Computed values

Calculations on cubic Hf6Ni7Ga16 intermetallic in Fm-3m, No. 225 with r2SCAN yield a shear modulus of 73.2 GPa, a Young's modulus of 188 GPa, a Poisson's coefficient ν of 0.28, a calculated density of 10.1 g/cc, a B of 144 GPa and an elastic anisotropy index Aᵁ of 0.08.

With HSE06, we obtain for orthorhombic bismuth aluminum selenide (Bi3AlSe6) in Cmc21, No. 36 a calculated E_g of 1.48 eV.

With r2SCAN, we obtain for Sr2RhPdSn4 in Amm2 a DOS(E_F) (with SOC) of 0.39 per eV per atom.

Calculations on KFeUSe3 in Cmcm with r²SCAN+rVV10 yield a μ_0M of 0.074 T and a spin polarization of the density of states at the Fermi level of -100 %.

With r²SCAN+rVV10, we obtain for K2Cd3Ge2S8 in C2 an energy separation between the two highest valence bands of 0.16 eV.

Calculations on triclinic vanadium oxysulfate in P-1, No. 2 with r²SCAN+U yield a first-neighbor distance r(S–O) of 1.45 Å and a first-neighbor distance r(V–O) of 1.63 Å.

Calculations on tetragonal calcium beryllium germanide (CaBe2Ge2) in P4/nmm, No. 129 with r2SCAN yield a density of states at the Fermi level of 0.14 per eV per atom.

With r2SCAN, we obtain for monoclinic Sc2Pt3In2 intermetallic in C2/m, No. 12 a worst-axis resistivity scaling figure of merit ρ_0 × λ of 42.5 ×10⁻¹⁶ Ω m².

Calculations on triclinic lithium protactinium molybdenum oxide (Li2PaMoO6) in P-1, No. 2 with HSE06 yield a calculated E_g of 1.62 eV.

Calculations on Ca3PbTe4 in Cmmm with r²SCAN+rVV10 yield an energy above the convex hull of 16 meV atom⁻¹, a cohesive energy of 4.02 eV per atom, a calculated density of 5.32 g/cc and a DFT+SOC formation energy of -1.518 eV per atom.

With r²SCAN+rVV10, we obtain for tetragonal La4SnSb2Te in I-4m2, No. 119 a bulk modulus B of 56 GPa.

With r2SCAN, we obtain for TlIn3F10 in Pmma a bulk modulus B of 49 GPa.